Task: estimate the r2SCAN result for Cu substituting for Pt in BaPt4Ge12 [Im-3] (1 in 8).
Answer: lattice constant a 8.701 Å, mean distance from the doped site to its 6 nearest neighbours 2.475 Å and change in volume per atom -0.582 %

Task: estimate the HSEsol result for a 2D form of Mn2SSe2 [R-3m, rhombohedral] (thickness of 2 layers).
Answer: computed band gap 0.00 eV

Task: estimate the PBEsol result for the (001) facet of niobium manganese phosphide (NbMn4P2) [P42/mnm, tetragonal] (thickness t = 3.6 Å).
Answer: surface energy 2.87 J/m²

Task: estimate the PBEsol result for RbSbTe2 [R3m, rhombohedral].
Answer: elastic Debye temperature 168.1 K